Calculated properties

## a Ge vacancy near the interface of SiO2 on Si0.5Ge0.5(001) strained to Si, 6.4 Å into the Si0.5Ge0.5 from interface 1, at a site bonded to 2 Ge + 2 Si
r2SCAN results
remark: one site in one model; a nearby site is lower; a lower state of another sort isn't counted; the defect moves or rebonds away from this site; the same calculation in HSE06 missed its lab check
Hubbard U of the defect level, U_eff, with q = -3 as the middle charge state: 0.19 eV

## θ-Al2O3 [C2/m], interstitial H next to interstitial H, charge +1, spin 1/2, about C1 symmetry, nucleus: Al with 6 O at 1.85 to 2.01 Å, 3.99 Å from the atom with the most spin
DD-PBE0 on HSE06 geometries results
remark: this charge is never the stable one; the isotropic part lacks core polarization
a_iso(²⁷Al): 16.3 MHz
axial part b of the aluminum-27 hyperfine interaction (A∥ = A_iso + 2b): 1.35 MHz

## NaCl-type AlN with 8.33% Li and 16.7% Hf substitution on the cation sublattice, no applied stress, one SQS realization with cell contents Al36Hf8Li4N48
r2SCAN+rVV10 results
cell volume normalised by the number of cation sites: 18.11 Å3

## hexagonal lanthanum(III) oxide [P-3m1, #164], Cu-for-La substitution (Cu_{La}), charge +2, spin 1, about C1 symmetry, nucleus: La with 7 O at 2.29 to 2.69 Å, 2.67 Å from the atom with the most spin
DD-PBE0 on HSE06 geometries results
remark: a lower, rearranged state exists; the isotropic part lacks core polarization
¹³⁹La isotropic hyperfine coupling constant: -5.78 MHz
axial component T of the ¹³⁹La A-tensor (A∥ = a_iso + 2T): 16.1 MHz

## tetragonal strontium titanium oxide [I4/mcm, #140], Zn-for-Ti substitution (Zn_{Ti}), spin-polarized, total moment 0 μB at charge state 0 and 1 μB at charge state -1
HSE06 results
remark: one charge is never the lowest (negative U); depends on the cell's size; may include a distortion of the host itself
acceptor ionization energy (-/0): 1.23 eV
E_CBM - E(-/0): 2.13 eV

## HfC [Fm-3m], Au on C's site, rich limits set by the pure elements or spontaneous vacancies, ignoring other compounds
r2SCAN results
remark: not checked against measurements
solution energy of Au under Hf-rich conditions, relative to bulk Au: 3.05 eV
solution energy of Au under C-rich conditions, relative to bulk Au: 4.49 eV

## dissociation of adsorbed SiH3N(CH3)2 into adsorbed SiH2N(CH3)2 and H on the Mo-covered, Si-terminated Mo3Si(110) surface (17.7 Mo nm⁻²), cell cross-section 1.35 nm^2
harmonic transition-state theory on rev-vdW-DF2 results
remark: this method missed its lab check on clean surfaces' barriers; it may split as it lands; the saddle is mainly another motion than the bond's breaking; may be too fast, as any rise to the separated fragments isn't counted
log10(k_f/s⁻¹) at 200 °C: 9.4
log10(k_f/s⁻¹) at 300 °C: 10.0
log10(k_f/s⁻¹) at 400 °C: 10.4

## 4H-silicon carbide [P6_3mc, #186], pair made of a Sc-for-Si substitution and a vanadium-for-Si substitution, charge-state-specific ground-state geometry
HSE06 results
remark: not checked against measurements
relaxation volume of the defect with charge -1, electron chemical potential at the VBM: 13.5 Å3
trace of the relaxation volume tensor for q = -1, E_F at the CBM: 13.1 Å3
∂E^f/∂ε_biax, (001) plane, tensile ε > 0, q = -1, E_F = VBM: -370 meV/%
rate of change of the formation energy with uniaxial-stress tensile strain along [100], q = -1, Fermi energy at the valence band edge, lowest value over orientations: -167 meV/%
max ∂E_form/∂ε for [100] uniaxial stress, tension positive, maximum taken over orientations, charge state q = -1, ε_F = VBM: -117 meV/%